ScTeSe4 (space group C2/m, no. 12), 2D form, layer count 3 | HSE06+D3(BJ) (remark: doubtful: the cells may differ in a second way, such as a distortion that only some of them made, so their differences needn't come from the stated change) | work function 6.06 eV
ZrOTe (space group P4/nmm, no. 129), Sb_Te, substitution level 1/8 | HSE06+D3(BJ) | calculated widest gap near the Fermi level 0.571 eV | calculated gap between filled and empty levels 0.000 eV
Ba2MnS3 (space group Pnma, no. 62), neutral H_i, 48-atom cell, chemical potentials of the pure elements | PET-OMat-S (machine-learned potential) (remark: not the ground state) | formation energy 0.94 eV
AgGaP2S6 (space group C2), sheet, 1 layer | r2SCAN (remark: doubtful: it includes the strain energy of another functional's geometry) | formation energy -0.40 eV/atom
Cu2ZnAlSe4 (space group I-42m), Pb substituting for Al, 1 in 4 | PET-OMat-S (machine-learned potential) | substitution energy 1.63 eV
ZrPd9Sb2 (space group P4/mmm, no. 123), neutral V_Pd (site 3 of 4), 24-atom cell, chemical potentials of the pure elements | LAK (remark: doubtful: it includes the strain energy of another functional's geometry) | formation energy 0.53 eV
Sc7NiI12 (space group R-3, no. 148), neutral V_I (site 1 of 2), 40-atom cell, chemical potentials of the pure elements | optPBE-vdW (remark: doubtful: it includes the strain energy of another functional's geometry) | formation energy 3.49 eV
Pt2Se3Te (space group P3m1, no. 156), neutral Te_Pt (site 4 of 4), cell size N_atoms = 36 | r2SCAN+D3(BJ) | mean outward shift of the defect site's first shell of neighbours 0.237 Å | largest shift of a host atom 0.260 Å
Cs2PtCl2Br2 (space group Pmm2, no. 25), neutral Pt_Br, cell size N_atoms = 28 | PBEsol | net spin moment of the cell 1 μB | largest spin moment on one atom 0.554 μB
FeRh2Co (space group I-4m2, no. 119), (100)-oriented surface, thickness t = 5.5 Å | r2SCAN | net magnetic moment 1.71 μB/atom
HfIr2Zn (space group Fm-3m, no. 225), (110)-oriented surface, thickness t = 8.8 Å | HSE06 | calculated band gap 0.00 eV
Zr2CrN3 (space group Immm, no. 71), (010)-oriented surface, thickness t = 9.0 Å | HISS | density of states within about 0.2 eV of the Fermi level 0.197 states/eV per atom | spin polarisation near the Fermi level -27.34 % | largest spin moment on one atom 3.163 μB
IrCuB (space group Fdd2, no. 43), neutral Ir_B, 24-atom cell, chemical potentials of the pure elements | optB88-vdW (remark: doubtful: it includes the strain energy of another functional's geometry) | formation energy 4.69 eV
Ca3Pd2In3Ge (space group P-62m, no. 189), (10-10)-oriented surface, thickness t = 6.6 Å | r2SCAN+D3(BJ)-ATM | surface energy 1.05 J/m2
6H-BaFeO3 (space group P63/mmc) | optB88-vdW | density of states within about 0.4 eV of the Fermi level 0.276 states/eV per atom | spin polarisation near the Fermi level -56.88 % | largest spin moment on one atom 3.531 μB
TiRhGe (space group P63/mmc, no. 194) | PET-OMAD-S (machine-learned potential) | shear modulus (Hill average) 43.92 GPa | Young's modulus (Hill average) 121.7 GPa | elastic constant C11 303.3 GPa | elastic constant C12 162.2 GPa | elastic constant C13 110.8 GPa | elastic constant C33 240.5 GPa
HgGeS (space group P3m1) | PET-OMat-S (machine-learned potential) | elastic constant C44 0.54 GPa | Poisson's ratio (Hill average) 0.291
Ti4TaN4 (space group I4/m, no. 87), (100)-oriented surface, thickness t = 13.3 Å | r2SCAN+D3(BJ)-ATM+SOC | work function 2.90 eV
chalcostibite CuSbS2 | HSE06 | calculated widest gap near the Fermi level 1.572 eV | calculated gap between filled and empty levels 1.572 eV; vs experimental value: band gap = 1.5 eV (direct, p-type)
1T-Ta2CS2, 2D form, layer count 3 | HSE12 (remark: doubtful) | work function 5.62 eV
Heusler ScPd2In (space group Fm-3m, no. 225) | WC | density of states within about 0.2 eV of the Fermi level 0.501 states/eV per atom | mean Fermi velocity 6.368 10⁵ m/s
Rh2ZnSn4 (space group R-3m, no. 166), neutral Sn_i, 28-atom cell, chemical potentials of the pure elements | r2SCAN | formation energy 0.94 eV
Ni2ZnSn2Pb2 (space group Cm, no. 8) | PBEsol+DMFT | calculated band gap 0.00 eV
UAs (space group Fm-3m, no. 225), neutral U_i, cell size N_atoms = 32 | LDA | density of states within about 0.4 eV of the Fermi level 2.893 states/eV per atom | spin polarisation near the Fermi level 55.82 % | net spin moment of the cell 26.46 μB | largest spin moment on one atom 1.776 μB
AuCu5 (space group Cmmm, no. 65), (100)-oriented surface, thickness t = 7.3 Å | rMS-RPBEl (remark: doubtful: it includes the strain energy of another functional's geometry) | surface energy 1.49 J/m2
Po2Bi2S (space group R-3m), sheet, 2 layers | PET-MAD-S 1.6+D3(BJ) (machine-learned potential) | cleavage energy 0.38 J/m2
CaCu3PdZn2 (space group Fmm2, no. 42) | r2SCAN | volume 15.1 Å³/atom
PbFCl-type CaHCl (space group P4/nmm, no. 129), Br_Cl, substitution level 1/16 | HSE06 | lattice constant a 3.789 Å | lattice constant c 7.219 Å | mean distance from the doped site to its 9 nearest neighbours 3.115 Å | change in volume per atom 1.734 %
Cu2VS4 (space group P-42m) | r2SCAN+D3(BJ) | volume 20.2 Å³/atom
Ga3PAs2 (space group Pm), neutral Ga-on-As antisite (site 2 of 4), 24-atom cell | PBEsol+D3(BJ) | calculated gap between filled and empty levels 0.000 eV
MoNi2Zn (space group P4/mmm), (110) surface, 9.3 Å film | BEEF-vdW (remark: doubtful: it includes the strain energy of another functional's geometry) | surface energy 2.13 J/m2
KLiZnO2 (space group C2/m, no. 12), Al_Zn, substitution level 1/6 | r2SCAN+rVV10 | calculated widest gap near the Fermi level 2.873 eV | calculated gap between filled and empty levels 0.000 eV